DFT results

hydrogen-covered 2×1 silicon (001) surface, cell's unreacted Si-H bonds (14, held in place) around the step BH3(g) + H* → BH2* + H2(g) (at a surface Ge atom next to Ge), 2.4 nm² cell by PBEsol Born charges (remark: not checked against measurements; rough, from few k-points) -> total stretching-mode intensity IIR before the reaction step (surface-normal field) 185 km/mol
amorphous SiO₂ with 4.1 OH/nm², cell's unreacted O-H bonds (3, held in place) around the step O-SiHCl2* + H2O → O-SiHCl(OH)* + HCl (earlier: SiHCl3 binds at O-H and loses Cl as HCl), 1.5 nm² cell by PBEsol Born charges (remark: not checked against measurements; one small patch, and a learned potential made the glass; rough, from few k-points) -> total stretching-mode intensity IIR before the reaction step (surface-normal field) 58 km/mol
(2×1)-reconstructed Ge(100) surface with each dimer atom capped by a single H, cell's unreacted Ge-H bonds (6, held in place) around the step Ge-H* + HfCl4 → Ge-HfCl3* + HCl, 1.3 nm² cell by PBEsol Born charges (remark: not checked against measurements; rough, from few k-points) -> total stretching-mode intensity IIR before the reaction step (surface-normal field) 152 km/mol